Calculated properties

Ba3Rh2Ga4 (C2/m) by r2SCAN meta-GGA → 5p orbital population per Ba atom (occupied states) 5.9, Ba 5p-band center vs. E_F (occupied states) -13.82 eV, 4d orbital population per Rh atom (occupied states) 8.5, Rh 4d-band center vs. E_F (occupied states) -2.26 eV, 4s orbital population per Ga atom (occupied states) 1.4, Ga 4s-band center vs. E_F (occupied states) -6.04 eV
GeO7Y3 (No. 20) by r2SCAN meta-GGA → single-crystal elastic constant C44 105 GPa, single-crystal elastic constant C55 107 GPa, single-crystal elastic constant C66 72.6 GPa
AuCNbTi2 (No. 123) by r2SCAN meta-GGA → ratio of absorption cross-section to particle volume for a small sphere suspended in water at wavelengths of 400 to 700 nm 13 μm²/μm³, ratio of absorption cross-section to particle volume for a small sphere suspended in water at wavelengths of 700 to 1350 nm 4.1 μm²/μm³
MgPa8S17 (No. 12) by HSE06 hybrid DFT → calculated band gap E_g 1.57 eV
Br4EuLi (No. 88) by r²SCAN+rVV10 → magnetization M 1.00 Bohr magnetons per atom
NPV3 (No. 63) by r2SCAN meta-GGA → average Bader volume per V atom 9.4 Å³, average Bader volume per P atom 16.9 Å³, average Bader volume per N atom 9.7 Å³
F11Mn6O (No. 8) by HSE06 hybrid DFT → calculated band gap E_g 1.77 eV
Cl2HgNa2O (No. 63) by HSE06 hybrid DFT → calculated smallest direct band-gap energy E_g,dir 4.65 eV, calculated band gap with SOC 4.46 eV, calculated smallest same-k valence-to-conduction gap with SOC 4.61 eV
Mo5W2 (No. 12) by r2SCAN meta-GGA → interband contribution to ε_2 at 3 eV 24, interband contribution to ε_2 at 5 eV 26
Au3Ga2Zn (No. 59) by r2SCAN meta-GGA → ratio of absorption cross-section to particle volume for a small sphere suspended in water at wavelengths of 400 to 700 nm 9.9 μm²/μm³, ratio of absorption cross-section to particle volume for a small sphere suspended in water at wavelengths of 700 to 1350 nm 3.1 μm²/μm³
FeSbTe (No. 14) by r2SCAN meta-GGA → calculated smallest direct band-gap energy E_g,dir 0.71 eV, calculated band gap with SOC 0.68 eV
B2 MnNi (No. 221) by r2SCAN meta-GGA → log-log slope of magnetic moment versus volume 0.35, inverse volume compressibility 151 GPa